Cu5Al6 (Immm) was studied in r2SCAN, from the Fermi surface, where its average plasma frequency ωp equals 5.99 eV.
Within r2SCAN, from the Fermi surface, MnGaAl (Amm2, #38) is found to have an average plasma frequency ωp of 3.14 eV.
Rh5CdGa4 (P4/mmm) was studied in r2SCAN, from the Fermi surface, where its average plasma frequency ωp equals 4.61 eV.
ThFeAl4 (Pmma, #51) was studied in r2SCAN, from the Fermi surface, where its average plasma frequency ωp equals 1.80 eV.
Within r2SCAN, from the Fermi surface, Ba2Rh2Sn (C2/c, #15) is found to have an average plasma frequency ωp of 2.48 eV.
FeB-type YCu was studied in r2SCAN, from the Fermi surface, where its average plasma frequency ωp equals 3.03 eV.
YMn6Sn6 (P6/mmm) was studied in r2SCAN, from the Fermi surface, where its average plasma frequency ωp equals 3.71 eV.
NiBe (Pm-3m, #221) was studied in r2SCAN, from the Fermi surface, where its average plasma frequency ωp equals 6.59 eV.